Computed values

When an O vacancy complexed with NH near the GeO₂-Ge(001) interface (at a depth of 0.4 Å in amorphous GeO₂ from interface 1) is calculated with HISS (remark: one site in one model; shallow levels aren't counted), the equilibrium charge state for any Fermi level position in the Ge gap is 0.00 e.
When a pair made of a Si atom occupying a Hf lattice site and an O monovacancy in HfZrO₄ (No. 7) (polar orthorhombic phase, Hf and Zr in alternate (001) planes, charge -1, spin 1/2, on the O site with 2 Hf and 1 Zr at a mean 2.11 Å, about C1 symmetry, nucleus: O with 2 Zr at 2.07 to 2.12 Å and 1 Hf at 2.13 Å, 2.77 Å from the atom with the most spin) is calculated with HSE (remark: the sign means little, as η is near 1), the ¹⁷O quadrupole coupling constant is -1.33 MHz and the η is 0.99.
We ran RPBE//r²SCAN+rVV10 on the removal of one surface atom as RuI4(g) on initially bare Ru(10-10), after adsorbing 8.7 I per nm² (0.92 nm² cell) (remark: not checked against measurements; an upper bound; its electronic state is in doubt; r2SCAN+rVV10's magnetism here may be an artefact) and found that its ΔE_removal at the most favorable site found, with any ligands drawn from the surface is 3.69 eV.
When a ZrSSe/GaSe van der Waals bilayer in AbbA BaC stacking, upper ZrSSe layer with S facing GaSe, Se facing vacuum and Zr in between (stacking written from the bottom layer up, anion sites capitalized, lattice mismatch fully accommodated by strain) is calculated with HSE06-D3(BJ) on r²SCAN+rVV10 geometries (remark: not checked against measurements), the electrostatic potential difference (vacuum above minus vacuum below) is -88.1 mV.